{"formula": "Ti2Fe3Sn", "sg": "P6_3/mmc, no. 194", "xc": "r2SCAN", "Sn 5p electron count per atom (filled states)": 3.4, "barycentre of the filled part of the Sn 5p band referenced to the Fermi energy [eV]": -3.78}
{"formula": "ZnAl2SiO6", "sg": "C2/c, no. 15", "xc": "r2SCAN", "O 2p electron count per atom (filled states)": 5.3, "mean energy of the filled oxygen 2p states measured from the valence band edge [eV]": -2.44}
{"formula": "Ba5Bi2O9(O2)", "sg": "C2, no. 5", "xc": "r2SCAN", "O 2p electron count per atom (filled states)": 5.1, "mean energy of the filled oxygen 2p states measured from the valence band edge [eV]": -2.49}
{"formula": "C6H2ClN3O6", "sg": "P2_1/c, no. 14", "xc": "r2SCAN+rVV10", "C 2p electron count per atom (filled states)": 2.6, "mean energy of the filled carbon 2p states measured from the valence band edge [eV]": -4.69, "H 1s electron count per atom (filled states)": 0.7, "mean energy of the filled hydrogen 1s states measured from the valence band edge [eV]": -5.69, "O 2p electron count per atom (filled states)": 4.3, "mean energy of the filled oxygen 2p states measured from the valence band edge [eV]": -2.80}
{"formula": "GaCrRuO6", "sg": "P4_2nm, no. 102", "xc": "r2SCAN+U", "Ru 4d electron count per atom (filled states)": 5.5, "mean energy of the filled ruthenium 4d states measured from the valence band edge [eV]": -4.41, "O 2p electron count per atom (filled states)": 4.8, "mean energy of the filled oxygen 2p states measured from the valence band edge [eV]": -3.48}
{"formula": "La6CoZnIn2", "sg": "R-3, no. 148", "xc": "r2SCAN", "Zn 3d electron count per atom (filled states)": 9.9, "barycentre of the filled part of the Zn 3d band referenced to the Fermi energy [eV]": -7.01, "In 5s electron count per atom (filled states)": 1.2, "barycentre of the filled part of the In 5s band referenced to the Fermi energy [eV]": -5.55, "In 5p electron count per atom (filled states)": 2.2, "barycentre of the filled part of the In 5p band referenced to the Fermi energy [eV]": -1.51}
{"formula": "Sc2CuGa9", "sg": "P4/mmm", "xc": "r2SCAN", "Sc 3d electron count per atom (filled states)": 2.1, "barycentre of the filled part of the Sc 3d band referenced to the Fermi energy [eV]": -2.36, "Cu 3d electron count per atom (filled states)": 9.7, "barycentre of the filled part of the Cu 3d band referenced to the Fermi energy [eV]": -3.68, "Ga 4s electron count per atom (filled states)": 1.1, "barycentre of the filled part of the Ga 4s band referenced to the Fermi energy [eV]": -6.43}
{"formula": "Ti2TaCo3", "sg": "Imma, no. 74", "xc": "r2SCAN", "Ti 3d electron count per atom (filled states)": 2.9, "barycentre of the filled part of the Ti 3d band referenced to the Fermi energy [eV]": -2.28, "Ta 5d electron count per atom (filled states)": 4.2, "barycentre of the filled part of the Ta 5d band referenced to the Fermi energy [eV]": -2.71, "Co 3d electron count per atom (filled states)": 7.7, "barycentre of the filled part of the Co 3d band referenced to the Fermi energy [eV]": -2.69}
{"formula": "ThCu2Si2", "sg": "I4/mmm, no. 139", "xc": "r2SCAN", "Th 6d electron count per atom (filled states)": 3.0, "barycentre of the filled part of the Th 6d band referenced to the Fermi energy [eV]": -3.47, "Th 5f electron count per atom (filled states)": 0.6, "barycentre of the filled part of the Th 5f band referenced to the Fermi energy [eV]": -2.19, "Cu 3d electron count per atom (filled states)": 9.7, "barycentre of the filled part of the Cu 3d band referenced to the Fermi energy [eV]": -4.14}
{"formula": "TiV5Mn6", "sg": "Cmmm, no. 65", "xc": "r2SCAN", "Ti 3d electron count per atom (filled states)": 3.0, "barycentre of the filled part of the Ti 3d band referenced to the Fermi energy [eV]": -1.89, "V 3d electron count per atom (filled states)": 3.9, "barycentre of the filled part of the V 3d band referenced to the Fermi energy [eV]": -2.04, "Mn 3d electron count per atom (filled states)": 5.8, "barycentre of the filled part of the Mn 3d band referenced to the Fermi energy [eV]": -2.42}
{"formula": "ScPt3Zn2", "sg": "P4/mmm", "xc": "r2SCAN", "Sc 3d electron count per atom (filled states)": 1.9, "barycentre of the filled part of the Sc 3d band referenced to the Fermi energy [eV]": -2.96, "Pt 5d electron count per atom (filled states)": 9.2, "barycentre of the filled part of the Pt 5d band referenced to the Fermi energy [eV]": -3.71, "Zn 3d electron count per atom (filled states)": 10, "barycentre of the filled part of the Zn 3d band referenced to the Fermi energy [eV]": -7.55}
{"formula": "Zr4InAl", "sg": "C2/m", "xc": "r2SCAN", "Zr 4d electron count per atom (filled states)": 3.1, "barycentre of the filled part of the Zr 4d band referenced to the Fermi energy [eV]": -1.31, "In 5s electron count per atom (filled states)": 1.1, "barycentre of the filled part of the In 5s band referenced to the Fermi energy [eV]": -6.07, "In 5p electron count per atom (filled states)": 2.3, "barycentre of the filled part of the In 5p band referenced to the Fermi energy [eV]": -2.34}
{"formula": "Li2CuFeO4", "sg": "P2/m, no. 10", "xc": "r2SCAN+U", "Cu 3d electron count per atom (filled states)": 9.0, "mean energy of the filled copper 3d states measured from the valence band edge [eV]": -5.06, "Fe 3d electron count per atom (filled states)": 5.7, "mean energy of the filled iron 3d states measured from the valence band edge [eV]": -5.70, "O 2p electron count per atom (filled states)": 5.2, "mean energy of the filled oxygen 2p states measured from the valence band edge [eV]": -2.89}
{"formula": "ScCo3Ge2", "sg": "P6/mmm, no. 191", "xc": "r2SCAN", "Sc 3d electron count per atom (filled states)": 1.8, "barycentre of the filled part of the Sc 3d band referenced to the Fermi energy [eV]": -2.11, "Co 3d electron count per atom (filled states)": 7.9, "barycentre of the filled part of the Co 3d band referenced to the Fermi energy [eV]": -2.01, "Ge 4s electron count per atom (filled states)": 1.4, "barycentre of the filled part of the Ge 4s band referenced to the Fermi energy [eV]": -9.80}
{"formula": "ordered Pd3In0.5Ga0.5", "sg": "P4/mmm, no. 123", "xc": "r2SCAN", "Pd 4d electron count per atom (filled states)": 9.3, "barycentre of the filled part of the Pd 4d band referenced to the Fermi energy [eV]": -2.60, "In 5s electron count per atom (filled states)": 1.1, "barycentre of the filled part of the In 5s band referenced to the Fermi energy [eV]": -6.02, "In 5p electron count per atom (filled states)": 1.9, "barycentre of the filled part of the In 5p band referenced to the Fermi energy [eV]": -3.62}
{"formula": "BaAu(SeO3)2", "sg": "C2/c, no. 15", "xc": "r2SCAN", "Ba 5p electron count per atom (filled states)": 6.0, "mean energy of the filled barium 5p states measured from the valence band edge [eV]": -11.74, "Au 5d electron count per atom (filled states)": 9.2, "mean energy of the filled gold 5d states measured from the valence band edge [eV]": -3.58, "Se 4p electron count per atom (filled states)": 2.1, "mean energy of the filled selenium 4p states measured from the valence band edge [eV]": -5.99}